Computed values

crystal, symmetry, system, theory, remark, result
Ca2NiTe4O10Cl2, P-1, "neutral Cl interstitial, 38-atom cell", M08-HX, -, calculated gap between filled and empty levels 4.397 eV; net spin moment of the cell 3 μB; largest spin moment on one atom 1.761 μB
NbIr, -, "(101)-oriented film, ca. 9 Å thick, outermost niobium exchanged for vanadium", HSE06, -, magnetic moment 0.5 μB per atom
LaYPd5Ga2, #123, "neutral interstitial Pd, 36-atom supercell", r2SCAN+rVV10+SOC, -, density of states within about 0.4 eV of the Fermi level 0.443 states/eV per atom
IrRh3, #139, "substitutional Au impurity at the Rh site (site 1 of 2), 1/24 substitution", r2SCAN, doubtful, substitution energy 0.8 eV